crystal; space group; case; theory; remark; result
Ba6Mg2In; Fmmm; -; r2SCAN; -; heat of formation -0.17 eV atom⁻¹
L12 TiRh3; -; Cu-on-Ti substitution, sublattice concentration 1/8; SOGGA; -; DOS within ~0.4 eV of E_F 0.973 states/eV per atom
Pb3SnSSe3; #25; Cl-on-Se substitution (site 2 of 3), sublattice concentration 1/12; r2SCAN; doubtful: the cells may differ in a second way, such as a distortion that only some of them made, so their differences needn't come from the stated change; "lattice parameter a 4.364 angstrom; lattice parameter b 6.115 angstrom; c-axis lattice parameter 8.640 angstrom; ΔV/V (per-atom volumes) 0.452 %"
Ag10Cu3Au; Pm; -; PBEsol; -; "DOS within ~0.4 eV of E_F 0.268 states/eV per atom; mixing enthalpy with respect to R-3m Ag5Cu2 and R-3m Ag5Au2 -12.75 meV/atom"
Hf3Zr5C2N2; C2; -; vdW-DF-cx; doubtful: it includes the strain energy of another functional's geometry; heat of formation -1.10 eV atom⁻¹
Co2GaGe; #225; neutral vacancy on the Ge sublattice, 32-atom supercell, elemental reference states; r2SCAN+rVV10; doubtful; E_form 1.39 eV
Mo2Si5C7; #160; -; r2SCAN+SOC; -; DOS within ~0.4 eV of E_F 0.253 states/eV per atom
Ti2Pt2GaSb; #122; (110) surface, 8.6 Å thick film; TASK; doubtful: so small a gap may close between the k-points; calculated band gap 0.04 eV
RbZnInAs2; #12; (100) surface, 20.2 Å thick film; HISS; doubtful: it includes the strain energy of another functional's geometry; surface energy 0.40 J m⁻²
ZrTi4Co; #123; (110) surface, 8.3 Å thick film; LDA; -; electron work function 3.48 eV
Ta8Sn; I4/mmm; -; PET-MAD-S 1.6 (machine-learned potential); -; lowest zone-centre optic mode frequency (negative when imaginary) 49.28 1/cm
NaTaOCl4; #12; atomically thin sheet, 1L; LDA; -; calculated min. direct gap 2.917 eV
Cu3AuInSb; #160; -; PBEsol; -; heat of formation 0.01 eV atom⁻¹
HfPd4Zn5; #123; (110) surface, 8.7 Å thick film; r2SCAN; -; calculated band gap 0.00 eV
MgPtIn; -; (110)-oriented slab, thickness ≈ 11 Å, Cd substituted for the outermost In; PBEsol; -; "mean nearest-neighbour distance 2.676 angstrom; thickness between the outermost atoms 8.804 angstrom; nearest-neighbour distance from a substitution site to the rest of the slab 2.715 angstrom"
HgGaTeI; -; Ge-on-Ga substitution in a sheet, sublattice concentration 1/9; r2SCAN; -; "lattice parameter a 4.181 angstrom; thickness between the outermost atoms 5.524 angstrom; avg. dopant–NN distance (4 neighbors) 2.724 angstrom; per-atom area change ΔA/A_0 0.859 %"